Computed values

diamond cubic silicon, Cd_Si defect, charge 0, spin 1, about C3v symmetry, nucleus: Si with 4 Si at 2.36 Å, 5.84 Å from the atom with the most spin, mean of 6 alike by DD-PBE0 on HSE06 geometries (remark: the ground state is unsure; the isotropic part lacks core polarization) => Fermi-contact hyperfine coupling a for silicon-29 -2.81 MHz, anisotropic HF interaction constant b for ²⁹Si (defined by A∥ = a + 2b) -1.16 MHz
4H-silicon carbide (P63mc, hexagonal), H_i-V_Si complex, 4H polytype, charge 0, spin 3/2, on the hexagonal site of Si, about C3v symmetry, nucleus: Si with 4 C at 1.84 to 1.89 Å, 1.84 Å from the atom with the most spin, mean of 6 alike by r2SCAN on HSE06 geometries (remark: a state with opposed spins is lower; not HSE06's ground state; the isotropic part lacks core polarization) => Fermi-contact hyperfine coupling a for silicon-29 10.9 MHz, anisotropic HF interaction constant b for ²⁹Si (defined by A∥ = a + 2b) 0.15 MHz
β-Si3N4 (P63/m), C on N's site next to C on N's site, charge -1, spin 1/2, on the N site with 3 Si at a mean 1.73 Å and the N site with 3 Si at a mean 1.73 Å, about C3h symmetry, nucleus: Si with 4 N at 1.70 to 1.74 Å, 4.3 Å from the atom with the most spin, mean of 3 alike by HSE06 (remark: this charge is never the stable one; the isotropic part lacks core polarization) => Fermi-contact hyperfine coupling a for silicon-29 2.62 MHz, anisotropic HF interaction constant b for ²⁹Si (defined by A∥ = a + 2b) 0.17 MHz